Calculated properties

| Crystal | Space group | Functional | Result |
|---|---|---|---|
| Ag3Au4Al | P4/mmm | r²SCAN | elastic modulus c11 151 GPa; elastic modulus c12 110 GPa; elastic modulus c13 121 GPa; elastic modulus c33 145 GPa; elastic modulus c44 45.5 GPa; elastic modulus c66 29.4 GPa |
| AgTe | C2/m | r²SCAN+rVV10 | elastic modulus c44 4.4 GPa; elastic modulus c55 17.8 GPa; elastic modulus c66 10.4 GPa; elastic modulus c15 -6.0 GPa; elastic modulus c25 1.1 GPa; elastic modulus c35 0.6 GPa |
| Sr2RhIr3Ge4 | P-4m2 | r²SCAN | elastic modulus c11 182 GPa; elastic modulus c12 111 GPa; elastic modulus c13 107 GPa; elastic modulus c33 174 GPa; elastic modulus c44 53.8 GPa; elastic modulus c66 52.3 GPa |
| Sr3Au2Ge2 | C2/m | r²SCAN | elastic modulus c46 3.0 GPa |
| C₂H₄AgN₃S₂ | P2₁/c | r²SCAN+rVV10 | elastic modulus c44 8.5 GPa; elastic modulus c55 9.4 GPa; elastic modulus c66 13.7 GPa; elastic modulus c15 3.5 GPa; elastic modulus c25 4.4 GPa; elastic modulus c35 7.2 GPa |
| HfTi₂NiPd₃As₄ | Pm | r²SCAN | elastic modulus c44 55.6 GPa; elastic modulus c55 56.9 GPa; elastic modulus c66 73.2 GPa; elastic modulus c15 3.5 GPa; elastic modulus c25 -4.6 GPa; elastic modulus c35 5.5 GPa |
| CaMg₅Ag₂ | Immm | r²SCAN | elastic modulus c11 43.1 GPa; elastic modulus c12 33.0 GPa; elastic modulus c13 41.9 GPa; elastic modulus c22 80.0 GPa; elastic modulus c23 24.6 GPa; elastic modulus c33 63.2 GPa |
| Mg4RhPdSi2 | P-6m2 | r²SCAN | elastic modulus c11 225 GPa; elastic modulus c12 95.9 GPa; elastic modulus c13 35.9 GPa; elastic modulus c33 131 GPa; elastic modulus c44 61.5 GPa |
| Cs₂Co(SO₄)₂·6H₂O Tutton's salt | - | r²SCAN+U | elastic modulus c44 8.7 GPa; elastic modulus c55 13.8 GPa; elastic modulus c66 5.5 GPa; elastic modulus c15 -5.7 GPa; elastic modulus c25 0.6 GPa; elastic modulus c35 -3.3 GPa |
| C14H11CdClN4S | P-1 | r²SCAN+rVV10 | elastic modulus c44 6.7 GPa; elastic modulus c55 7.8 GPa; elastic modulus c66 5.1 GPa; elastic modulus c14 -2.4 GPa; elastic modulus c15 3.6 GPa; elastic modulus c16 -2.3 GPa |
| Ba₂MnSi₂O₇ | C2/c | r²SCAN+U | elastic modulus c46 -7.7 GPa |
| AuRu(PO₄)₂ | P1̄ | r²SCAN | elastic modulus c44 35.5 GPa; elastic modulus c55 53.4 GPa; elastic modulus c66 40.6 GPa; elastic modulus c14 -10.5 GPa; elastic modulus c15 -33.9 GPa; elastic modulus c16 0.6 GPa |
| BaCuCrF₇ | Cc | r²SCAN+U | elastic modulus c46 2.4 GPa |
| FeGa₂VO₆ | C2/c | r²SCAN+U | elastic modulus c11 263 GPa; elastic modulus c12 116 GPa; elastic modulus c13 118 GPa; elastic modulus c22 253 GPa; elastic modulus c23 128 GPa; elastic modulus c33 307 GPa |
| H-lanthanum orthoborate | - | r²SCAN | elastic modulus c11 201 GPa; elastic modulus c12 98.7 GPa; elastic modulus c13 97.9 GPa; elastic modulus c22 249 GPa; elastic modulus c23 49.3 GPa; elastic modulus c33 158 GPa |
| Sr₃Pt₂P₄ | C2/m | r²SCAN | elastic modulus c44 44.7 GPa; elastic modulus c55 60.2 GPa; elastic modulus c66 42.6 GPa; elastic modulus c15 -12.5 GPa; elastic modulus c25 -13.6 GPa; elastic modulus c35 -21.2 GPa |
| Y4MgIn3 | I4/mmm | r²SCAN | elastic modulus c11 117 GPa; elastic modulus c12 5.7 GPa; elastic modulus c13 52.0 GPa; elastic modulus c33 70.8 GPa; elastic modulus c44 55.1 GPa; elastic modulus c66 11.6 GPa |
| Fe₂NiPt₄Cu | P4mm | r²SCAN | elastic modulus c11 372 GPa; elastic modulus c12 113 GPa; elastic modulus c13 182 GPa; elastic modulus c33 285 GPa; elastic modulus c44 105 GPa; elastic modulus c66 57.4 GPa |
| Ca₅Cu₂Rh₂O₁₂ | P1 | r²SCAN | elastic modulus c24 -0.7 GPa; elastic modulus c25 -1.6 GPa; elastic modulus c26 3.9 GPa; elastic modulus c34 -2.9 GPa; elastic modulus c35 3.7 GPa; elastic modulus c36 15.1 GPa |
| Ca2MgAu2In3 | Cm | r²SCAN | elastic modulus c11 98.0 GPa; elastic modulus c12 39.0 GPa; elastic modulus c13 37.9 GPa; elastic modulus c22 107 GPa; elastic modulus c23 52.1 GPa; elastic modulus c33 88.3 GPa |
| La₂Ni₂Si | Immm | r²SCAN | elastic modulus c11 143 GPa; elastic modulus c12 53.0 GPa; elastic modulus c13 81.6 GPa; elastic modulus c22 116 GPa; elastic modulus c23 44.4 GPa; elastic modulus c33 74.9 GPa |
| Ca4MgF10 | I4/m | r²SCAN | elastic modulus c16 19.9 GPa |
| Bi₂CuTiO₆ | P2₁/c | r²SCAN | elastic modulus c46 -1.1 GPa |
| Sr₂Pd₂Bi | Immm | r²SCAN+rVV10 | elastic modulus c44 17.4 GPa; elastic modulus c55 24.1 GPa; elastic modulus c66 33.4 GPa |